{"compound": "bcc Cs", "method": "r2SCAN", "a [Å]": 6.248, "ρ [g cm⁻³]": 1.809, "mean nearest-neighbour (NN) spacing [Å]": 5.411, "shortest Cs nearest-neighbor distance [Å]": 5.411, "expt.": "a = 6.05 Å (bcc), density = 1.873 g/cm³ (at STP)"}
{"compound": "tetragonal Sn₅MgO₆", "space_group": "P4mm", "method": "r2SCAN+D3(BJ)", "a [Å]": 3.820, "c-axis length [Å]": 14.22, "ρ [g cm⁻³]": 5.713, "mean nearest-neighbour (NN) spacing [Å]": 2.154, "smallest first-neighbour distance of oxygen [Å]": 1.962, "longest O bond length in the first coordination shell [Å]": 2.248}
{"compound": "θ-TaN", "space_group": "P-6m2", "system": "+3.6% uniaxial strain along [0001]", "method": "PBE", "a [Å]": 2.934, "c-axis length [Å]": 3.002, "ρ [g cm⁻³]": 14.47, "mean nearest-neighbour (NN) spacing [Å]": 2.263, "smallest first-neighbour distance of tantalum [Å]": 2.263, "longest Ta bond length in the first coordination shell [Å]": 2.263, "expt.": "unstrained TaN (B_h, P-6m2): a = 2.936, c = 2.885 Å; unstrained TaN (hexagonal, P-62m): density = 14.36 g/cm³ (theoretical (X-ray) density)"}
{"compound": "Ho2Mn2In", "space_group": "C2/c", "method": "PBE", "a [Å]": 9.710, "length of lattice vector b [Å]": 5.585, "c-axis length [Å]": 8.016, "β angle of the conventional unit cell [°]": 104.4}
{"compound": "HfMoN2", "space_group": "P3m1", "method": "PBEsol", "a [Å]": 2.939, "c-axis length [Å]": 17.17, "ρ [g cm⁻³]": 11.73, "mean nearest-neighbour (NN) spacing [Å]": 2.209}
{"compound": "Zr2SnSiO8", "space_group": "I-4m2", "system": "+1% biaxial strain in the (001) plane", "method": "PBE", "a [Å]": 6.871, "c-axis length [Å]": 6.397, "ρ [g cm⁻³]": 5.028, "mean nearest-neighbour (NN) spacing [Å]": 1.862, "smallest first-neighbour distance of tin [Å]": 1.939, "longest Sn bond length in the first coordination shell [Å]": 1.939}
{"compound": "monoclinic ordered AlP₀.₇₅As₀.₂₅", "space_group": "Cm", "method": "PBE", "a [Å]": 13.04, "length of lattice vector b [Å]": 3.932, "c-axis length [Å]": 6.810, "ρ [g cm⁻³]": 2.664, "mean nearest-neighbour (NN) spacing [Å]": 2.392, "β angle of the conventional unit cell [°]": 100.0}
{"compound": "rock-salt ScN", "space_group": "Fm3̄m", "method": "PBEsol", "a [Å]": 4.473, "ρ [g cm⁻³]": 4.377, "mean nearest-neighbour (NN) spacing [Å]": 2.236, "expt.": "a = 4.505 Å (NaCl type), density = 4.21 g/cm³ (B1)"}
{"compound": "Pt3PdGe2Si2", "space_group": "Pm", "system": "+3% biaxial strain in the (001) plane", "method": "PBEsol", "a [Å]": 5.870, "length of lattice vector b [Å]": 3.703, "c-axis length [Å]": 5.837, "ρ [g cm⁻³]": 11.69, "mean nearest-neighbour (NN) spacing [Å]": 2.465, "smallest first-neighbour distance of germanium [Å]": 2.499}
{"compound": "monoclinic PbBi", "space_group": "C2/m", "system": "-0.5% [100] uniaxial strain", "method": "PBE", "a [Å]": 15.85, "length of lattice vector b [Å]": 4.758, "c-axis length [Å]": 7.448, "ρ [g cm⁻³]": 9.880, "mean nearest-neighbour (NN) spacing [Å]": 3.196, "smallest first-neighbour distance of lead [Å]": 3.160}
{"compound": "tetragonal RuNiAl₃", "space_group": "I4mm", "system": "7.5 GPa", "method": "PBE", "a [Å]": 3.046, "c-axis length [Å]": 13.83, "ρ [g cm⁻³]": 6.231, "mean nearest-neighbour (NN) spacing [Å]": 2.503, "smallest first-neighbour distance of nickel [Å]": 2.463, "longest Ni bond length in the first coordination shell [Å]": 3.046}
{"compound": "cubic Na₂Zn₃Te₄", "space_group": "P4̄3m", "system": "(111) plane strained biaxially by -0.5%", "method": "LDA", "a [Å]": 6.339, "ρ [g cm⁻³]": 4.905, "mean nearest-neighbour (NN) spacing [Å]": 2.726, "smallest first-neighbour distance of sodium [Å]": 2.717, "longest Na bond length in the first coordination shell [Å]": 2.776, "out-of-plane strain ε_⊥ for the (111) orientation [%]": 0.681}
{"compound": "α-WC", "system": "(0001) plane strained biaxially by -3%", "method": "PBEsol", "a [Å]": 2.814, "c-axis length [Å]": 2.865, "ρ [g cm⁻³]": 16.55, "mean nearest-neighbour (NN) spacing [Å]": 2.166, "smallest first-neighbour distance of tungsten [Å]": 2.166, "longest W bond length in the first coordination shell [Å]": 2.166, "expt.": "unstrained WC (hexagonal, P-6m2): a = 2.9, c = 2.83 Å; unstrained WC (simple hexagonal, P-6m2): density = 15.7 g/cm³"}
{"compound": "In2AuGaP4", "space_group": "Pmm2", "system": "+1.2% biaxial strain in the (100) plane", "method": "PBEsol", "a [Å]": 3.992, "length of lattice vector b [Å]": 8.301, "c-axis length [Å]": 5.577, "ρ [g cm⁻³]": 5.573, "mean nearest-neighbour (NN) spacing [Å]": 2.416, "smallest first-neighbour distance of gallium [Å]": 2.372}
{"compound": "orthorhombic TiVO₄", "space_group": "Pmn2₁", "system": "(001) plane strained biaxially by +1.5%", "method": "PBEsol", "a [Å]": 2.917, "length of lattice vector b [Å]": 9.308, "c-axis length [Å]": 4.483, "ρ [g cm⁻³]": 4.442, "mean nearest-neighbour (NN) spacing [Å]": 1.904, "smallest first-neighbour distance of titanium [Å]": 1.924}
{"compound": "cinnabar-type CdTe", "space_group": "P3₁21", "method": "PBE", "a [Å]": 4.604, "c-axis length [Å]": 10.44, "ρ [g cm⁻³]": 6.241, "mean nearest-neighbour (NN) spacing [Å]": 2.883, "smallest first-neighbour distance of tellurium [Å]": 2.883, "longest Te bond length in the first coordination shell [Å]": 2.888, "expt.": "CdTe (F-43m): density = 5.85 g/cm³ (300 K)"}